DFT results

compound & symmetry & case & theory & remark & result \\
\hline
CH(CH$_{2}$CH$_{3}$)CH$_{2}$CH$_{2}$CH$_{2}$CH$_{2}$ ring adsorbed on Rh(100) & - & - & detailed balance with unit sticking on r2SCAN+rVV10//rev-vdW-DF2 & the same calculation in rev-vdW-DF2 missed its lab check on binding energies & log10 k$_{des}$(200 °C) in s⁻¹ 4.7; log10 k$_{des}$(300 °C) in s⁻¹ 6.8; log10 k$_{des}$(400 °C) in s⁻¹ 8.2 \\
alpha-quartz GeO2 & P3121 & Ag on Ge's site & DD-RSH-CAM & less sure for a partly filled d or f shell; the host's gap may be too wide & (0/−) defect level above the top of the valence band 4.54 eV; (0/−) defect level below the bottom of the conduction band 3.84 eV; (−/2−) defect level above the top of the valence band 5.69 eV; (−/2−) defect level below the bottom of the conduction band 2.68 eV; (2−/3−) defect level above the top of the valence band 6.77 eV; (2−/3−) defect level below the bottom of the conduction band 1.60 eV \\
anatase titanium dioxide & - & point defect Sc$_{\mathrm{Ti}}$, M$_{tot}$ = 1 μ_B at q = 0, M$_{tot}$ = 0 μ_B at q = -1 & r2SCAN + one-dimensional multiphonon theory with HSE06 coupling & the same atoms are lower as another defect; the host also self-traps holes; from an extrapolated curve; such values missed their lab check badly, and real capture can be far faster & direct MPE hole capture cross section at 300 K (initial charge -1) 1.8e-16 cm² \\
gas-phase reaction Mo(PF3)6 → Mo(PF3)5 + PF3 & - & - & a collision-limit estimate on ωB97M-V//PBE0-D3(BJ) & not checked against measurements & upper bound on log10(k∞/s⁻¹) at 200 °C 1.0 \\
amorphous In-Ga-Zn oxide (In:Ga:Zn = 2:1:3) & - & Zn atom (neighbours O at 1.91, 1.95, 2.12, 2.24 and 2.31 Å; nearest metal Zn at 2.67 Å; 3.49 Å from the defect) at an O vacancy (charge +2; the missing O was bonded to 3 In and 1 Zn; nearest metals In at 2.3 Å, In at 2.3 Å, In at 2.4 Å, Zn at 2.8 Å and Zn at 3.3 Å) & LAK on r2SCAN geometries & such values missed their lab check; a learned potential made the glass & ⁶⁷Zn quadrupolar coupling constant C_Q -16.2 MHz; electric field gradient asymmetry parameter 0.58 \\
wurtzite aluminum nitride & - & Ge$_{\mathrm{Al}}$–Vac$_{\mathrm{N}}$ pair, net spin moment: 0 μB for charge 0, 1 μB for charge -1, metastable defect configuration for charge 0 & DFT-HSE06 & one charge is never the lowest (negative U); such barriers missed their lab check, and real ones can be far lower & electron capture barrier from Marcus theory (initial charge state 0) 0.00 eV \\
Al(iPr-amd) adsorbed on Al/Cu-terminated η2-CuAl(001) (axes b < c < a) & - & iPr-amd: N,N'-diisopropylacetamidinate & rev-vdW-DF2 & - & nearest-neighbor distance from adsorbate Al to surface Al 2.63 Å; closest Al(ads)–Cu(surf) contact 2.75 Å; closest N(ads)–Al(surf) contact 2.06 Å; intra-adsorbate Al–C bond length 2.50 Å; length of the longest C-C bond within the adsorbed species 1.53 Å; largest Al-N bond length inside the adsorbate 2.13 Å \\
Pt-doped Ru(10$\bar{1}$1) (one substitutional dopant, site 2.3 Å below the surface) & - & - & rev-vdW-DF2 & this method missed its lab check on pure metals & E$_{sub}$ (Pt replacing Ru, solid Pt and Ru as references) 0.29 eV; ΔE$_{seg}$ (this site minus the equivalent site at 4.4 Å depth) 0.31 eV \\
Si(100)-(2×1):H (one H per dimer atom) & - & reaction Si-H* + Al(NMe2)3 → Si-Al(NMe2)2* + HNMe2 (ligand exchange on a hydrogen-ended surface), A$_{cell}$ = 1.18 nm² & HSE06-D3(BJ)//r2SCAN+rVV10 & not checked against measurements & transition-state energy above the adsorbed reactants 0.70 eV; energy of the transition state with respect to the infinitely separated reactants -0.05 eV; back-reaction barrier from the surface-bound products 1.56 eV; maximum rise in energy from any state to a later one on the full reaction and desorption profile 1.39 eV \\
ZrSSe (Se/Zr/S, bottom to top) atop monolayer SnS$_{2}$, AbC BaC stacking & - & sites labeled bottom to top, uppercase for anions and lowercase for cations, strained to the same lattice parameter & rev-vdW-DF2 with spin-orbit coupling & not checked against measurements & E$_{v}$(Γ) vs. top-surface vacuum level -5.865 eV; VBM weight on layer 1 from the bottom 0.00 %; VBM weight on layer 2 from the bottom 100 %; CBM energy at the M point referenced to the top-surface vacuum level -5.516 eV; CBM weight on layer 1 from the bottom 98 %; CBM weight on layer 2 from the bottom 2 % \\
bare (110) surface of RuO$_{2}$ & - & ordered monolayer of the sulfonic acid C12H26O3S (R-SO3H → RSO3* + H*, R = dodecyl, H* on a surface anion), coverage 2.55 molecules nm⁻², 1 per surface cell & rev-vdW-DF2 & not checked against measurements; r2SCAN+rVV10's magnetism here may be an artefact; without spin, though the layer may be magnetic & ΔE$_{rxn}$ per molecule (vs uncoated surface + gas, negative if favourable) -3.96 eV; reaction energy per unit area relative to the uncoated surface and gas-phase molecules (negative = favorable) -10.1 eV/nm² \\
surface reaction CH$_{3}$CH$_{2}$I_ads → CH$_{2}$CH$_{2}$I_ads + H_ads on Ir(111) with 2.9 × 10¹⁴ cm⁻² of preadsorbed PF$_{3}$ & - & slab cell with a surface area of 1.03 nm² & harmonic transition-state theory on optB88-vdW//rev-vdW-DF2 & the same calculation in rev-vdW-DF2 missed its lab check on clean surfaces' barriers & lg(k$_{fwd}$/s⁻¹) at 200 °C 0.4; lg(k$_{fwd}$/s⁻¹) at 300 °C 2.4; lg(k$_{fwd}$/s⁻¹) at 400 °C 3.8; log10 k$_{b}$ (s⁻¹ per site, unit coverages) at 300 °C 4.4 \\